Ge-doped GaSb (F-43m, 6.25% of Ga sites substituted, 1.1×10²¹ cm⁻³) (ordered neutral dopants, r2SCAN+rVV10 lattice parameters of the pristine host, spin-orbit coupling neglected) was studied in LAK on r2SCAN geometries (remark: the same calculation in HSE06 missed its lab check), where its shift of the absorption onset to higher energy on filling the rigid bands of the undoped host with as many electrons equals 0.619 eV, its rigid-band electron optical effective mass of the undoped host at equal carrier density equals 0.212 mₑ and its unscreened plasmon energy of the undoped host at matched electron density in the rigid-band approximation (RBA) equals 2.68 eV.